Calculated properties

Formula  Space group  Functional  Result
cubic SrBrCl  F-43m  DFT-r2SCAN  V/N 31.2 A^3/atom
orthorhombic Ca3In2Al  Cmmm  DFT-r2SCAN  mass density 3.804 g/cm^3; mean nearest-neighbor separation 3.269 Å; cell length a 5.365 Å; unit-cell parameter b 16.11 Å; lattice constant c 3.807 Å; ⟨d⟩ from the Al site to its 14 NNs 3.496 Å
monoclinic ZrPt2S5Se  Cm  SCAN+rVV10  V/N 21.5 A^3/atom
HfTi3Si2C6  P3m1  DFT-PBEsol  E_form -0.10 eV atom⁻¹
trigonal ordered In0.75Ga0.25Sb0.5As1.5  P3m1  DFT-HSE06  calculated energy band gap 0.00 eV
SrCaNCl  R-3m  DFT-r2SCAN  electron effective mass m* 0.57 m₀
SrCaMg2  C2/m  DFT-PBEsol  V/N 32.7 A^3/atom
monoclinic KRbTiF4Cl2  Cm  mBEEF  E_form -3.02 eV atom⁻¹